We ran DD-PBE0 on HSE06 geometries on the Al_Zr-N_O complex in baddeleyite (ZrO2) (charge +3, spin 1/2, on the O site with 3 Zr at a mean 2.09 Å, about C1 symmetry, nucleus: Zr with 7 O at 2.03 to 2.40 Å, 3.38 Å from the atom with the most spin) and found that its quadrupolar coupling constant of ⁹¹Zr is -40.7 MHz and its spin-up minus spin-down electron count in the atom's Voronoi cell is 0.005 electrons.